{"compound": "LiLu5Ti2O12", "space_group": "#14", "method": "r²SCANh", "density [g/cm³]": 8.51}